Calculations on an O atom (neighbours Ga at 1.83 Å (which has 4 O), Ga at 1.90 Å (3 O), Zn at 1.93 Å (4 O); 3.5 Å from the defect) at an O vacancy holding one H (charge -1; as H on metal; the missing O was bonded to 2 Ga and 1 Zn; nearest metals Zn at 1.6 Å, Ga at 1.8 Å, Ga at 1.9 Å, Zn at 3.2 Å and In at 3.3 Å) in amorphous InGaZnO4 with HSE06 on r2SCAN geometries (remark: such values missed their lab check; a learned potential made the glass; it may ionize in a larger cell; metals trap two of the electrons, and in HSE06 such forms are almost never as stable as charge +1) yield a C_Q(¹⁷O) of 4.27 MHz and an electric field gradient asymmetry parameter of 0.25.